Simulation summary

Within DD-RSH-CAM, an Au interstitial defect in zinc-blende BAs is found to have a distance from the Au atom to its nearest neighbour, B (charge +1) of 2.05 Å, a distance from the Au atom to its nearest neighbour, B (charge 0) of 2.05 Å and a distance from the Au atom to its nearest neighbour, B (charge -1) of 1.98 Å. Within DFT (r2SCAN), Zn diffusion along the Σ11 (113)[1-10] symmetric tilt grain boundary in fcc Ir (remark: this method missed its lab check) is found to have an activation energy including any defect formation (along [1-10]) of 2.70 eV, an activation energy including any defect formation (along [33-2]) of 3.75 eV, an activation energy in the easiest direction minus the bulk's of -1.41 eV and an activation energy in the easiest direction minus the bulk's, plus the segregation energy of -1.65 eV. Within HSE06 on r²SCAN geometries, P63mc 4H-SiC with 6.25% Zn occupancy of the Si sublattice (3.0×10²¹ cm⁻³) (periodically repeated neutral dopants, h site coordinated by 4 C, r2SCAN lattice constants of the pristine host, site symmetry 3m, no SOC) (remark: not checked against measurements; another form is close in energy, and other methods may prefer it; its carriers are neither clearly free nor bound) is found to have a shift of the conduction band edge on doping (aligned at the host's cores) of 0.282 eV, a spectral weight kept by the conduction band edge of 93 % and a share of the conduction band edge on Zn of 2.6 %. A suspended (001)-oriented film, 2.83 nm in thickness, of Os2Al3 [I4/mmm, No. 139] (slab of 20 atomic layers cleaved to leave Al 1.26 Å above the underlying Os plane on each face) was studied in PBEsol on rescaled r²SCAN geometries, where its density of states at the Fermi level equals 0.292 states/(eV atom). Within harmonic transition-state theory on rev-vdW-DF2, dissociation of adsorbed HCl into Cl and H on the mixed Al/Co-terminated (110) surface of CoAl at a precoverage of 7.7 Cl per nm² (0.91 nm² of surface per periodic cell) (remark: this method missed its lab check on clean surfaces' barriers; the saddle is mainly another motion than the bond's breaking) is found to have a log10 of the forward rate constant in s⁻¹ (200 °C) of 9.0, a log10 of the forward rate constant in s⁻¹ (300 °C) of 9.5, a log10 of the forward rate constant in s⁻¹ (400 °C) of 9.9 and a log10 of the backward rate constant in s⁻¹ (300 °C, per site at unit coverages) of 1.1. Within r²SCAN+rVV10, the etch step (*N)Si(OH)3 + H2O(g) + H2O(g) → *NH + H2O(g) + Si(OH)4(g) (H2O breaking the last Si-N back bond, with a second H2O as the proton's relay; once the site has reacted with 2 H2O) on β-Si3N4(0001) slab capped with 6.0 OH/nm² and 6.0 NH/nm² (computational cell spanning 1.50 nm² in the surface plane) (remark: the reference surface relaxed to a lower form; the surface is metastable, as it has a lower form) is found to have a zero-point correction to the activation barrier (from the adsorbed state) of -0.08 eV, a zero-point correction to the transition-state energy (relative to the separated reactants) of 0.14 eV, a zero-point correction to the co-adsorption energy of both molecules before reaction of 0.22 eV and a zero-point correction to the reaction energy (from the separated reactants to the separated products) of 0.02 eV. Pd substituting for one Ru atom 3.9 Å beneath the stepped Ru(10-15) surface was studied in rev-vdW-DF2 (remark: this method missed its lab check on pure metals), where its substitution energy (Pd taken from solid Pd, Ru returned to solid Ru) equals 0.48 eV. Within r²SCAN-D4//ωB97X-D3(BJ), the homogeneous gas-phase protolytic reaction between WO(NH2)2Cl2 and NH3 producing WO(NH2)3Cl and HCl (remark: the same calculation in ωB97M-V missed its lab check on transition metals' reaction enthalpies) is found to have a reaction enthalpy at 298 K of 35.3 kJ/mol. Br/Ag(111) with 4.6 Br atoms nm⁻² adsorbed on the originally clean surface (simulation cell with a 0.86 nm² cross-section parallel to the surface) was studied in r²SCAN+rVV10 (remark: this method missed its lab check on level shifts), where its work function equals 5.49 eV and its change in work function from the unmodified surface equals 0.99 eV. Within binary-encounter-Bethe (BEB) theory on G0W0 levels//ωB97X-D3(BJ), gaseous α-terpinene (name: 1-isopropyl-4-methyl-1,3-cyclohexadiene) (remark: this method missed its lab check) is found to have a peak total electron-impact ionization cross section of 27.2 Å². Within hybrid DFT (HSE06), an interstitial C defect in the near-interface region of a SiO2/4H-SiC(1-100) stack (a-SiO2, 1.0 Å from interface 1, bonding 1 C + 1 O (charge +2) / 1 O (charge -2)) (remark: one site in one model; its rebonding leaves an atom further out short of a bond) is found to have a net spin moment (charge state 0) of 0.00 μB, a length of the C atom's shortest bond, to O (charge state 0) of 1.133 Å and an intrinsic atomic orbital (IAO) charge of the C atom (charge state 0) of 0.55 e. Mn substituting for Al in GaAl3P4 [P-43m, No. 215] (chemically ordered alloy) was studied in hybrid DFT (HSE06) (remark: less sure for a partly filled d or f shell; this method missed its lab check), where its transition level above valence band (+1/0) equals 0.18 eV, its transition level below conduction band (+1/0) equals 2.13 eV, its transition level above valence band (0/-1) equals 0.52 eV and its transition level below conduction band (0/-1) equals 1.79 eV.